Simulation summary

Q: What does LDA give for a tetragonal Cr2B(101) slab (slab thickness = 11.4 Å)?
A: The density of states within about 0.2 eV of the Fermi level is 0.981 states/eV per atom.

Q: What does PBEsol give for a GaMg(11-20) slab in No. 187 (slab thickness = 6.3 Å)?
A: The surface energy is 0.74 J/m².

Q: What does r2SCAN give for a thin film exposing the (110) face of Al4CoIr5 (~8 Å thick)?
A: The net moment is 0.28 μB per atom.

Q: What does r2SCAN give for P substituting for O in ferroelectric LiNbO3 in R3c (1 in 24)?
A: The net spin moment of the cell is 1 μB and the largest spin moment on one atom is 0.444 μB.

Q: What does revTPSS give for AgCdHgBSe4 in I-4 (remark: doubtful: it includes the strain energy of another functional's geometry)?
A: The energy of mixing from AgHg2BSe4 and AgCd2BSe4 in the I-4 structure is -2.524 meV/atom.

Q: What does MACE-MPA-0 (machine-learned potential) give for TaBaSe3 in No. 194?
A: The volume is 26.4 Å³ per atom.

Q: What does LDA give for AgPt2 in No. 11?
A: The density of states within about 0.4 eV of the Fermi level is 1.018 states/eV per atom.

Task: estimate the r2SCAN result for substitutional Ta on the Ti site in Cu4PtTi in No. 216 (1/4 substitution).
Answer: lattice constant a 6.727 Å, mean distance from the doped site to its 16 nearest neighbours 2.818 Å and change in volume per atom 0.265 %

Task: estimate the LDA result for an In2Ag3Au2(100) slab in No. 12 (slab thickness = 9.6 Å).
Answer: density of states within about 0.2 eV of the Fermi level 0.327 states/eV per atom

Task: estimate the MS1 result for the neutral Ta vacancy (site 1 of 2) in AlMoTa2N2 in No. 129 (48-atom supercell).
Answer: density of states within about 0.4 eV of the Fermi level 0.310 states/eV per atom

Q: What does r2SCAN give for a TaBa2RbO5(100) slab in No. 71 (slab thickness = 8.1 Å)?
A: The electron affinity is 0.67 eV.

Q: What does HSE06 give for a neutral Ge interstitial in ordered Ge3.5Si1.5C2 in No. 8 (42-atom supercell)?
A: The density of states within about 0.4 eV of the Fermi level is 0.124 states/eV per atom.

Task: estimate the r2SCAN result for substitutional Ag on the Pt site in PtRhSr6 in No. 163 (1/4 substitution).
Answer: substitution energy 1.69 eV

Task: estimate the LDA result for a neutral Cd vacancy (site 3 of 4) in Mg2Cd4SeTe5 in Pmm2 (24-atom cell, from the pure elements) (remark: doubtful: it includes the strain energy of another functional's geometry).
Answer: defect formation energy 3.09 eV

Task: estimate the r2SCAN+D3(BJ) result for AsSb3P2 in No. 8.
Answer: volume 26.7 Å³ per atom

Q: What does PBEsol+D3(BJ) give for substitutional C on the N site (site 3 of 3) in CaB2N3H13 in No. 14 (1/12 substitution) (remark: doubtful)?
A: The theoretical widest gap near the Fermi level is 2.843 eV.